r2SCAN+U gives BaSrCaFeO6 [F-43m] a NN Fe–O separation of 1.84 Å, a NN Ca–O separation of 2.24 Å, a NN Ba–O separation of 2.89 Å and a NN Sr–O separation of 2.89 Å.
r²SCAN gives Pd$_{2}$La$_{2}$SbAs [P-6m2] a NN Pd–As separation of 2.61 Å, a NN Pd–Sb separation of 2.61 Å and a NN La–Pd separation of 3.26 Å.